{"formula": "amorphous ternary oxide containing gallium and zinc in a mole ratio of 1 to 1", "case": "O atom (bonded to 1 Ga and 3 Zn at 1.92 to 2.05 Å), defect-free, quenched sample 1", "xc": "DFT (r2SCAN)", "remark": "such values missed their lab check; a learned potential made the glass", "NQCC C_Q for ¹⁷O [MHz]": 1.94, "quadrupolar asymmetry": 0.35}
{"formula": "gas-phase reaction P(NEt2)3 + NH3 → P(NH2)(NEt2)2 + HNEt2", "xc": "transition-state theory on ωB97M-V//PBE0-D3(BJ)", "remark": "not checked against measurements; the barrier from the reactants' complex may be much higher", "decadic logarithm of the rate per molecule (s⁻¹) at T = 200 °C with 100 Pa of the co-reactant": -22.0, "decadic logarithm of the rate per molecule (s⁻¹) at T = 300 °C with 100 Pa of the co-reactant": -17.8, "decadic logarithm of the rate per molecule (s⁻¹) at T = 400 °C with 100 Pa of the co-reactant": -14.8}
{"formula": "bare W(110)", "case": "C atom (in C6H17N3Si; bonded to 3 H and N; C-N 1.45 Å) of reacted SiH(NMe2)3 (split into C6H18N3Si (on W) and H (on W)), coverage 0.88 per nm²", "xc": "r2SCAN+rVV10", "remark": "other products may be lower", "shortest C–H bond [angstrom]": 1.09, "maximum bond distance r_max(C–H) [angstrom]": 1.10, "z coordinate relative to the highest non-hydrogen atom of the slab without adsorbate [angstrom]": 3.8}
{"formula": "the gas-phase reaction SnMe3(O2CH) → SnHMe3 + CO2", "xc": "PBE0-D3(BJ)", "remark": "not checked against measurements", "enthalpy of activation, ΔH‡, at T = 298 K for one step [kJ mol⁻¹]": 152.4, "single-step entropy of activation, ΔS‡, at 298 K and 1 bar [J/(mol K)]": -5}
{"formula": "3-layer stack of WSi2N4 in AbBcBbA BcCaCcB CbBaBbC stacking", "case": "sites lettered from the bottom, anions in capitals", "xc": "HSE06 on r2SCAN+rVV10 geometries", "remark": "not checked against measurements", "calculated E_gap [eV]": 2.6}
{"formula": "PF3⁻ + CuCl fragmentation channel in DEA to gaseous CuCl(PF3)", "xc": "ωB97M-V//ωB97X-D3(BJ)", "remark": "not checked against measurements", "0 K thermochemical limit for the reaction [eV]": 1.81}
{"formula": "IrAl", "sg": "Pm-3m", "case": "free-standing 1.06 nm thick (110) film, 5 atomic layers, with 7.9 Cl atoms/nm² adsorbed in an ordered layer on the top face, 300 K, current along [001]", "xc": "RPBE on rescaled r2SCAN geometries", "remark": "not checked against measurements; the adsorbed atoms are so close that they probably repel and overlap", "ballistic conductance per unit width for a Fermi level shift of -0.2 eV [G₀/nm]": 10.1, "ballistic conductance per unit width for a Fermi level shift of -0.1 eV [G₀/nm]": 9.46, "ballistic conductance per unit width for a Fermi level shift of +0.1 eV [G₀/nm]": 8.66, "ballistic conductance per unit width for a Fermi level shift of +0.2 eV [G₀/nm]": 7.52}
{"formula": "amorphous In-Ga-Zn oxide (In:Ga:Zn = 10:1:1)", "case": "In atom (with a share of the trapped electrons; neighbours O at 2.21, 2.22, 2.22 and 2.29 Å; nearest metal Zn at 3.04 Å; 1.96 Å from the defect) at an O vacancy (charge 0; the missing O was bonded to 3 In; nearest metals In at 2.0 Å, In at 2.1 Å, In at 2.3 Å, In at 2.9 Å and Zn at 3.2 Å)", "xc": "HSE06 ΔSCF on r2SCAN geometries", "remark": "not checked against measurements; a learned potential made the glass; it may ionize in a larger cell", "In 3d core-level binding energy shift relative to the In average in the defect-free film [eV]": -0.17}
{"formula": "gaseous Bi(NH2)3", "case": "name: triamidobismuth", "xc": "r2SCAN-D4//ωB97X-D3(BJ)", "remark": "not checked against measurements; the ion is at best metastable", "anion vertical electron detachment energy (VEDE) [eV]": 0.91}
{"formula": "zinc-blende BP", "case": "Si_i defect, charge +2, no free-carrier scattering, 1e20 defects/cm³", "xc": "HSE06 (partly with r2SCAN force constants) + T-matrix and Boltzmann transport", "remark": "the same calculation in r2SCAN missed its lab check on dopants that give free carriers; from a small supercell, whose images affect the defect strongly; the force constants are rough", "mean phonon-defect scattering rate τ⁻¹ at a frequency of 1.5 THz [ns⁻¹]": 0.10, "mean phonon-defect scattering rate τ⁻¹ at a frequency of 2 THz [ns⁻¹]": 0.34, "mean phonon-defect scattering rate τ⁻¹ at a frequency of 3 THz [ns⁻¹]": 2.2, "mean phonon-defect scattering rate τ⁻¹ at a frequency of 4 THz [ns⁻¹]": 10, "mean phonon-defect scattering rate τ⁻¹ at a frequency of 6 THz [ns⁻¹]": 230, "mean phonon-defect scattering rate τ⁻¹ at a frequency of 8 THz [ns⁻¹]": 140}
{"formula": "Si(100)-(2×1), with one H on each dimer atom", "case": "reaction Si-H* + SiMe3(OMe) → Si-SiMe3* + MeOH (ligand exchange on a hydrogen-ended surface), 1.18 nm² cell", "xc": "rev-vdW-DF2//r2SCAN+rVV10", "remark": "not checked against measurements", "reactant adsorption energy (negative if bound) [eV]": -0.35, "E_rxn (separated products vs. separated reactants) [eV]": 0.57, "reaction energy from separated reactants to adsorbed products, before desorption [eV]": 0.33, "desorption energy of the gaseous product [eV]": 0.23}
{"formula": "monoclinic YAl3N4", "sg": "Cm, #8", "case": "Ti_Y defect, an ordered alloy", "xc": "DD-RSH-CAM", "r_min(Ti–N), charge state q = +1 [angstrom]": 1.86, "titanium displacement from the lattice site in the +1 charge state [angstrom]": 0.02, "r_min(Ti–N), charge state q = 0 [angstrom]": 1.96, "titanium displacement from the lattice site in the 0 charge state [angstrom]": 0.01}